Simulation summary

We ran LAK + Boltzmann transport with a constant mean free path on orthorhombic NiSi2P3 (Imm2) (r2SCAN structure, axes a < c < b) (remark: the same calculation in r2SCAN missed its lab check; so anisotropic that a polycrystal's value can lie far from the mean) and found that its apparent carrier density from the size of the mean Hall coefficient at 295 K is 0.267 ×10²² cm⁻³ and its Hall mobility at 295 K per nm of mean free path is 6.24 cm²/(V s). When TaRhTe4 (Pmn21) (r2SCAN structure, axes a < b < c) is calculated with HSE06 + Boltzmann transport with a constant mean free path (remark: the same calculation in r2SCAN missed its lab check; without dispersion, so weakly bound layers or chains may lie too far apart; its Fermi surface is small, so slight doping could change this greatly; this method found a gap on its coarse mesh, which may be false; so anisotropic that a polycrystal's value can lie far from the mean), the apparent carrier density from the size of the mean Hall coefficient at 295 K is 0.0322 ×10²² cm⁻³ and the Hall mobility at 295 K per nm of mean free path is 5.99 cm²/(V s). When B1 hafnium nitride (r2SCAN structure) is calculated with LAK + Boltzmann transport with a constant mean free path (remark: the same calculation in r2SCAN missed its lab check), the apparent carrier density from the size of the mean Hall coefficient at 295 K is 5.31 ×10²² cm⁻³ and the Hall mobility at 295 K per nm of mean free path is 1.78 cm²/(V s). When orthorhombic Na2In (C2221) (r2SCAN structure, axes a < c < b) is calculated with r2SCAN + SOC + Boltzmann transport with a constant mean free path (remark: the same calculation in r2SCAN missed its lab check; its Fermi surface is small, so slight doping could change this greatly), the apparent carrier density from the size of the mean Hall coefficient at 295 K is 0.0296 ×10²² cm⁻³ and the Hall mobility at 295 K per nm of mean free path is 6.89 cm²/(V s). We ran r2SCAN + SOC + Boltzmann transport with a constant mean free path on tetragonal Ba2Nb5O9 (P4/mmm) (r2SCAN structure) (remark: the same calculation in r2SCAN missed its lab check; so anisotropic that a polycrystal's value can lie far from the mean) and found that its apparent carrier density from the size of the mean Hall coefficient at 295 K is 1.85 ×10²² cm⁻³ and its Hall mobility at 295 K per nm of mean free path is 1.11 cm²/(V s). When HfOsGe (P-62m) (r2SCAN structure) is calculated with r2SCAN + Boltzmann transport with a constant mean free path (remark: this method missed its lab check; so anisotropic that a polycrystal's value can lie far from the mean), the apparent carrier density from the size of the mean Hall coefficient at 295 K is 0.796 ×10²² cm⁻³ and the Hall mobility at 295 K per nm of mean free path is 4.89 cm²/(V s). When LiSr2Ge3 (Fddd) (r2SCAN structure, axes a < b < c) is calculated with HSE06 + Boltzmann transport with a constant mean free path (remark: the same calculation in r2SCAN missed its lab check; its Fermi surface is small, so slight doping could change this greatly; so anisotropic that a polycrystal's value can lie far from the mean), the apparent carrier density from the size of the mean Hall coefficient at 295 K is 0.442 ×10²² cm⁻³ and the Hall mobility at 295 K per nm of mean free path is 0.880 cm²/(V s). We ran HSE06 + Boltzmann transport with a constant mean free path on hexagonal Mg3Pd (P63cm) (r2SCAN structure) (remark: the same calculation in r2SCAN missed its lab check) and found that its apparent carrier density from the size of the mean Hall coefficient at 295 K is 18.3 ×10²² cm⁻³ and its Hall mobility at 295 K per nm of mean free path is 0.279 cm²/(V s). When hexagonal Ba3CrN3 (P63/m) (r2SCAN structure) is calculated with r2SCAN + SOC + Boltzmann transport with a constant mean free path (remark: the same calculation in r2SCAN missed its lab check; the structure isn't fully relaxed; so anisotropic that a polycrystal's value can lie far from the mean; numerically unsure, as it hardly conducts in one direction), the apparent carrier density from the size of the mean Hall coefficient at 295 K is 0.0442 ×10²² cm⁻³. We ran HSE06 + Boltzmann transport with a constant mean free path on monoclinic Pt5Bi8I3 (C2/m) (r2SCAN structure, axes b < c < a) (remark: the same calculation in r2SCAN missed its lab check; without dispersion, so weakly bound layers or chains may lie too far apart; so anisotropic that a polycrystal's value can lie far from the mean) and found that its apparent carrier density from the size of the mean Hall coefficient at 295 K is 0.315 ×10²² cm⁻³ and its Hall mobility at 295 K per nm of mean free path is 3.89 cm²/(V s). When LuNiPb (P-62m) (r2SCAN structure) is calculated with LAK + Boltzmann transport with a constant mean free path (remark: the same calculation in r2SCAN missed its lab check; so anisotropic that a polycrystal's value can lie far from the mean), the apparent carrier density from the size of the mean Hall coefficient at 295 K is 0.429 ×10²² cm⁻³ and the Hall mobility at 295 K per nm of mean free path is 6.21 cm²/(V s). We ran HSE06 + Boltzmann transport with a constant mean free path on orthorhombic LaPdCd2 (Cmcm) (r2SCAN structure, axes a < c < b) (remark: the same calculation in r2SCAN missed its lab check; so anisotropic that a polycrystal's value can lie far from the mean) and found that its apparent carrier density from the size of the mean Hall coefficient at 295 K is 1.86 ×10²² cm⁻³ and its Hall mobility at 295 K per nm of mean free path is 1.50 cm²/(V s).